DFT results

formula  symmetry  theory  remark  magnetic moment [μB/atom]
hexagonal Zr₆AuSn₂  P6̄2m, #189  r²SCAN+rVV10  -  0.00
trigonal Ni₉Zn₂Ga₄Al₃  P31m, #157  r2SCAN meta-GGA  -  0.00
Ag7Nb8O24  R3  r2SCAN meta-GGA  the magnetic order is undecided  0.02
trigonal Zr₄GaPb₂N₂  P3m1, #156  r2SCAN meta-GGA  -  0.00
rhombohedral CuAl₂Hf₂N₅  R3̄m, #166  r2SCAN meta-GGA  -  0.00
tetragonal NbBO₄  I4₁/amd, #141  r2SCAN meta-GGA  -  0.00
monoclinic NaSr₃SbO₆  C2/c, #15  r2SCAN meta-GGA  -  0.00
orthorhombic Ti₂O₃  Immm, #71  r2SCAN meta-GGA  -  0.00
rhombohedral HgTa₂S₄  R32, #155  r²SCAN+rVV10  the magnetic order is undecided  0.05
AlSi6C6NH  P-3m1  r²SCAN+rVV10  -  0.00
Fe2NiAl3  P2/m  r2SCAN meta-GGA  -  0.00
tetragonal CaCu₂(BO₃)₂  I4̄2m, #121  r2SCAN meta-GGA  -  0.00
orthorhombic K₂NaCuGeSi₃  Pmn2₁, #31  r2SCAN meta-GGA  -  0.00
triclinic Y₄Mg₄ON₂Se₅BrF  P1̄, #2  r²SCAN+rVV10  -  0.00
orthorhombic CuMn₂Te₆  Pbca, #61  r2SCAN meta-GGA  -  0.00
monoclinic HgCd(OH)₂F₂  P2₁, #4  HSE06+D3  -  0.00
tetragonal Ag₃TaO₄  P4₁22, #91  r2SCAN meta-GGA  -  0.00
monoclinic Na₂B₇C₂N₄H₃  Pm, #6  HSE06 hybrid DFT  -  0.00
monoclinic Li₄Rh₄Pd₈Ge₃Si₃  C2/m, #12  r²SCAN+rVV10  -  0.00
trigonal Mg₂Ta₂V₂O₉  P3̄c1, #165  HSE06 hybrid DFT  -  0.00
Sr3Mg4ON4  P2/m  r2SCAN meta-GGA  -  0.00
LaReB4  Pbam  r²SCAN+rVV10  -  0.00
Hf18Si19  Pmmn  r2SCAN meta-GGA  -  0.00
pyrite FeS₂  Pa3̄, #205  r2SCAN meta-GGA  -  0.00
triclinic Ti₈SnSi₁₅O₄₈  P1, #1  r²SCANh  -  0.00
SmYGe2  Cmcm  r2SCAN meta-GGA  4f moments left out; the magnetic order is undecided  0.04
KNaSb2S4  C2  r²SCAN+rVV10  -  0.00
triclinic Cs₃GaNb₄W₄O₂₄  P1, #1  r²SCAN+U  -  0.00
monoclinic BiP₉  P2₁/m, #11  r2SCAN meta-GGA  -  0.00
orthorhombic Ca₂₇Po₂S₂₅  Immm, #71  r2SCAN meta-GGA  -  0.00
hexagonal Zr₂BiN  P6₃/mmc, #194  r2SCAN meta-GGA  -  0.00
rhombohedral Sr₃Ca₄Zn₈Os(CO₃)₁₆  R3̄, #148  r2SCAN meta-GGA  -  0.00